Computed values

low-density a-InGaZnO<sub>4</sub> model with ρ = 5.24 g·cm⁻³, O atom (neighbours Zn at 1.88 Å (which has 3 O), Zn at 1.89 Å (4 O), Zn at 2.08 Å (4 O), In at 2.17 Å (5 O)), quenched sample no. 1, free of defects by r2SCAN (remark: not checked against measurements; a learned potential made the glass) -> O 1s binding energy shift in the initial-state approximation, relative to the O mean in the pristine film 0.38 eV
amorphous phase of In-Ga-Zn-O with 3:1:2 cation stoichiometry, O atom (bonded to 2 Ga and 1 Zn; 2.99 Å from the defect) at an O vacancy holding one H (charge +1; as H on metal; the missing O was bonded to 2 In and 2 Zn; nearest metals Zn at 1.8 Å, In at 2.1 Å, In at 2.5 Å, Zn at 2.6 Å and In at 3.1 Å) by r2SCAN (remark: not checked against measurements; a learned potential made the glass; without the cell's charged background, about 0.2 eV higher per unit of positive charge; with the core hole its sign may differ) -> O 1s binding energy shift in the initial-state approximation, relative to the O mean in the pristine film 0.00 eV, initial-state O 1s core-level shift (CLS) from the same atom's binding energy in the pristine structure -0.12 eV